Calculated properties

When Mg(ClO4)2 in P-1 is calculated with r2SCAN+rVV10, the formation energy is -0.58 eV per atom. Measurements on Mg(ClO4)2 (P21/c) find a formation enthalpy of -588.3 kJ/mol (298 K). We ran DFT (PBE) on SrPt2Si2 in P4/nmm and found that its formation energy is -0.91 eV per atom. When Cr₃BeO₆ in #4 is calculated with r2SCAN+U, the formation energy is -2.43 eV per atom. When Ac2AgIn in Fm-3m is calculated with r2SCAN meta-GGA, the formation energy is -0.42 eV per atom. We ran HSE06 hybrid DFT on Fe2VO5 in C2/c and found that its formation energy is -2.02 eV per atom. We ran r2SCAN meta-GGA on Fe2UO6 in P21 and found that its formation energy is -2.33 eV per atom. We ran HSE06 hybrid DFT on Pb₂CsF₅ in #164 and found that its formation energy is -2.44 eV per atom. We ran HSEsol on Be₃Na₂KSb₃ in #187 and found that its formation energy is -0.28 eV per atom. We ran r2SCAN meta-GGA on In₂PtY in #63 and found that its formation energy is -0.89 eV per atom. When RhOs₂Pa₃P₃ in #156 is calculated with DFT (PBEsol), the formation energy is -1.01 eV per atom. When FeMn₃ in #123 is calculated with r2SCAN meta-GGA, the formation energy is 0.05 eV per atom. We ran r2SCAN+rVV10 on Sr₂KI₄Br in #140 and found that its formation energy is -1.96 eV per atom. We ran r2SCAN meta-GGA on NiK₃O₂ in #139 and found that its formation energy is -1.15 eV per atom. When Fe5Co3 in Im-3m is calculated with DFT (PBE), the formation energy is -0.07 eV per atom. When MnCuBr₄ in #112 is calculated with r2SCAN+rVV10, the formation energy is -0.73 eV per atom. When hexagonal MnCoGe in P63/mmc is calculated with r2SCAN meta-GGA, the formation energy is -0.17 eV per atom. We ran r2SCAN meta-GGA on MgTi2O2(AsO4)2 in P21/c and found that its formation energy is -2.38 eV per atom. When MnNiH in P4/mmm is calculated with r2SCAN meta-GGA, the formation energy is -0.14 eV per atom. When MnO₂H in #4 is calculated with r2SCAN+U+rVV10, the formation energy is -1.68 eV per atom. In the lab, MnO2H (monoclinic, P21/c) shows a formation enthalpy of -577 kJ/mol (298 K). We ran r2SCAN+U on W₂Fe₃Mn₃O₁₂ in #1 and found that its formation energy is -1.95 eV per atom. We ran HSEsol on CsBr₇ in #166 and found that its formation energy is -0.40 eV per atom. When CoNaH₄ in #63 is calculated with DFT (PBE), the formation energy is -0.03 eV per atom. When RbTlW2O8 in C2/c is calculated with r2SCANh, the formation energy is -2.01 eV per atom. We ran DFT (PBE) on Cs₂NiC₂O₆ in #12 and found that its formation energy is -1.53 eV per atom. When EuIn2 in P63/mmc is calculated with r2SCAN meta-GGA, the formation energy is -0.65 eV per atom. We ran r2SCAN meta-GGA on Al₂MgO₄ in #51 and found that its formation energy is -3.22 eV per atom. In the lab, Al2MgO4 (spinel, Fd-3m) shows a formation enthalpy of -553 kcal/mol, or -3.43 eV/atom (298 K). When Li₂S in #186 is calculated with HSE06 hybrid DFT, the formation energy is -1.36 eV per atom. Experiment gives Li2S (cubic, Fm-3m) a formation enthalpy of -446.9 kJ/mol (298 K). We ran r2SCAN+rVV10 on Ti₂Cu₅I₁₃ in #1 and found that its formation energy is -0.48 eV per atom. We ran r2SCAN+U on Th₃Ce₂Ba₂O₁₁ in #166 and found that its formation energy is -3.82 eV per atom. We ran r2SCAN meta-GGA on In₃Rh₃La in #139 and found that its formation energy is -0.62 eV per atom. We ran r2SCAN meta-GGA on ScCsO₂ in #194 and found that its formation energy is -2.80 eV per atom. We ran r2SCAN+rVV10 on CsTlF2 in P21/m and found that its formation energy is -2.39 eV per atom.